Calculated properties

Formula & Symmetry & System & Theory & Result \\
\hline
GeSiO4 & C2, monoclinic & C2 ordering, 38% unlike pairs & PBE & density ρ 2.812 g/cm3; nearest-neighbor distance averaged over all atoms 1.677 Å; unit-cell parameter a 17.57 Å; b lattice parameter 8.816 Å; c 5.193 Å; cell angle beta (conventional cell) 104.7 degrees \\
PdCoSi2 & Pmc21 & - & PBE & density ρ 6.918 g/cm3; nearest-neighbor distance averaged over all atoms 2.320 Å; unit-cell parameter a 3.258 Å; b lattice parameter 6.063 Å; c 5.383 Å; average distance from the Co site to its 10 nearest neighbors 2.522 Å \\